Computed values

Sc3Tl2InS6 (space group C2/m) was studied in r2SCAN+rVV10 (remark: doubtful), where its electron effective mass m* equals 0.83 mₑ.